vdW-DF-cx gives FeCoPd2B4 (Pm) a density of states within about 0.4 eV of the Fermi level of 0.324 states/eV per atom. DFT-PBEsol predicts that CaSrN (P2/c) ((2+2) SL) has a density of states within about 0.4 eV of the Fermi level of 0.317 states/eV per atom. DFT-PBE gives TaHfZr₂Ge₄ (Pmmm) ((1+1) SL) a density of states within about 0.4 eV of the Fermi level of 0.466 states/eV per atom. PW91 gives AgPtMo₂ (Pmm2) a density of states within about 0.4 eV of the Fermi level of 0.683 states/eV per atom. optB88-vdW gives Bi₂SnInCu₂Pd₂ (P3m1) ((1+1) SL) a density of states within about 0.4 eV of the Fermi level of 0.414 states/eV per atom. WC gives Nb₂TaC₃ (Cm) a density of states within about 0.4 eV of the Fermi level of 0.763 states/eV per atom. DFT (LDA) predicts that SnPdAg₂ (Pmn2₁) has a density of states within about 0.4 eV of the Fermi level of 0.353 states/eV per atom. r2SCAN+D3(BJ)-ATM gives ZrHfSe₂Te₂ (C2/m) ((2+2) SL) a density of states within about 0.4 eV of the Fermi level of 0.169 states/eV per atom.